Calculated properties

r²SCAN+rVV10 gives the reaction S-S + H2O → S-OH + H-S of one molecule with one S-S bond in amorphous GeS₂ network (single bond picked as typical, 2.02 Å, attacked S with S/Ge neighbour counts 1/1, leaving S with S/Ge counts 1/1, angle 105° to the bond) (remark: not checked against measurements; a learned potential made the glass) an energy of the molecule beside the bond before it reacts (relative to the free gas and the empty glass) of -0.37 eV.
PBEsol predicts that Ta randomly substituted for Sc in Al₃Sc [Pm-3m, #221] (defect-to-lattice-site ratio 12.0:100, corresponding to 48% of the scandium positions) has a density of states at the Fermi level of 0.45 states/(eV atom).